Calculated properties

[PET-OMat-S (machine-learned potential)] Al2SrBa2As4(0 1 0) surface [C2/m], 4.2 Å thick layer: surface energy = 0.42 J/m²
[HSE06] Ti3Sb(1 0 0) surface [I4/mcm], 10.4 Å thick layer (remark: doubtful: it includes the strain energy of another functional's geometry): surface energy = 1.55 J/m²
[r²SCAN+rVV10] CuYSTe(0 1 0) surface [P21/c], 11.0 Å thick layer: surface energy = 1.02 J/m²
[PET-OMAD-S (machine-learned potential)] SnIrLu(10-10) surface [P-62m], 6.4 Å thick layer: surface energy = 1.60 J/m²
[PET-OMat-S (machine-learned potential)] Cd4SnSe5 [I4/mmm], (100) surface, 8.1 Å film: surface energy = 0.15 J/m²
[r²SCAN] PtMoVTi(1 1 0) surface [F-43m], 4.3 Å thick layer: surface energy = 2.31 J/m²
[r²SCAN] MoCa2N3(0 0 1) surface [P-1], 11.8 Å thick layer: surface energy = 0.96 J/m²
[HISS] Ru4NbY3(1 1 0) surface [P4/mmm], 4.6 Å thick layer (remark: doubtful: it includes the strain energy of another functional's geometry): surface energy = 1.72 J/m²
[SevenNet-l3i5 (machine-learned potential)] Y3Cu4Zn2 [C2/m], (010) surface, 4.3 Å film: surface energy = 0.91 J/m²
[r²SCAN] Ga2Au2MgSr(10-10) surface [P-3m1], 7.7 Å thick layer: surface energy = 0.95 J/m²
[r²SCAN+D4] In3BAs2Sb2 [Cm], (010) surface, 10.5 Å film (remark: doubtful: it includes the strain energy of another functional's geometry): surface energy = 0.54 J/m²
[HSE06] La3Pd2CuAl3 [P-62m], (10-10) surface, 12.5 Å film (remark: doubtful: it includes the strain energy of another functional's geometry): surface energy = 1.13 J/m²
[r²SCAN+rVV10] Co2RhLa6(11-20) surface [P-31m], 13.9 Å thick layer: surface energy = 0.99 J/m²
[HSE06] BaCuBiAs [P4/nmm], (100) surface, 6.5 Å film (remark: doubtful: it includes the strain energy of another functional's geometry): surface energy = 0.67 J/m²
[HSE06] Zn5Ag2Ni(1 0 0) surface [I4/mmm], 8.0 Å thick layer (remark: doubtful: it includes the strain energy of another functional's geometry): surface energy = 1.00 J/m²
[r²SCAN] Ag2CuAl2 [R-3m], (10-11) surface, 9.9 Å film (remark: doubtful: the reference from which the result counts may be unsound): surface energy = 1.02 J/m²
[r²SCAN+rVV10] AlGa2InO6(0 0 1) surface [C2/c], 7.8 Å thick layer (remark: doubtful: it includes the strain energy of another functional's geometry): surface energy = 1.66 J/m²
[r²SCAN] Sn2Si3C4Ge [Imm2], (010) surface, 5.1 Å film: surface energy = 1.50 J/m²
[r²SCAN+D3(BJ)-ATM] V2Ti2O7 [C2/m], (010) surface, 4.3 Å film (remark: doubtful: it includes the strain energy of another functional's geometry): surface energy = 1.36 J/m²
[r²SCAN] Cd5STe4(0 1 0) surface [Cm], 4.5 Å thick layer: surface energy = 0.24 J/m²
[r²SCAN] NbTi3C2N2(11-20) surface [R3m], 7.6 Å thick layer: surface energy = 3.17 J/m²
[SG4] Al2CuAu7(1 0 0) surface [I4/mmm], 8.3 Å thick layer (remark: doubtful: it includes the strain energy of another functional's geometry): surface energy = 1.06 J/m²
[PBEsol+D3] RbSnCl3 [P21/m], (100) surface, 16.5 Å film (remark: doubtful: it includes the strain energy of another functional's geometry): surface energy = 0.28 J/m²
[GAM] ZnWO4 [P21/c], (010) surface, 11.7 Å film (remark: doubtful: it includes the strain energy of another functional's geometry): surface energy = -0.25 J/m²